According to LDA, Al4TeSeS2 (P3m1) (-1.5% uniaxial deformation along [1-100]) (remark: doubtful: the gap is so narrow that the bands may be crossed or inverted) has a calculated Eg of 0.04 eV.
At the PW91 level, InAl2N2As (P3m1) shows a near-Fermi-level density of states (DOS, window half-width ≈ 0.2 eV) of 0.122 states/eV per atom.